Computed values

Formula	Case	Method	Remark	Dissociation energy at 0 K [eV]
gas-phase dissociation Mo(MeCp)(NO)⁻ → Mo(MeCp)⁻ + NO	-	ωB97M-V//ωB97X-D3(BJ)	not checked against measurements	3.54
the gas-phase dissociation Sb(OMe)2⁺ → Sb(OMe)⁺ + OCH3	-	ωB97M-V//ωB97X-D3(BJ)	not checked against measurements	3.50
gas-phase dissociation C2F5CH=CH2⁻ (much stretched) → CH2CHCF2CF2 + F⁻	parent molecule: 3,3,4,4,4-pentafluoro-1-butene	ωB97M-V//ωB97X-D3(BJ)	not checked against measurements; the ion is at best metastable; a dipole-bound anion wouldn't show in this basis	1.89
unimolecular decomposition of the free ZrI4 cation to I + ZrI3⁺	-	ωB97M-V//ωB97X-D3(BJ)	not checked against measurements; includes a large, rough spin-orbit shift	1.46
gas-phase elimination of the CF3⁻ anion from (CF3CO)2O⁻ to leave CF3C(O)OCO	parent molecule: trifluoroacetic anhydride	ωB97M-V//ωB97X-D3(BJ)	not checked against measurements	3.22
gas-phase bond cleavage in GeCl2I2⁻ yielding GeCl2I + I⁻	-	ωB97M-V//ωB97X-D3(BJ)	not checked against measurements	1.87
dissociation of Ta(SH)3⁺ into Ta(SH)2 and SH⁺ in the gas phase	-	ωB97M-V//ωB97X-D3(BJ)	not checked against measurements; a ground state's spin is unsure	7.03
gas-phase dissociation InCl(NMe2)2⁻ → InCl(NMe2)⁻ + NMe2	-	ωB97M-V//ωB97X-D3(BJ)	not checked against measurements	0.94